Simulation summary

Calculations on HfMoZrCN2 (Cmcm) with PET-OMat-S (machine-learned potential) (remark: doubtful: the cell and its end members may not have kept one structure) yield an enthalpy of mixing ΔH_mix from the I4/mmm end members Hf2ZrCN2 and Mo2ZrCN2 of -24.50 meV per atom.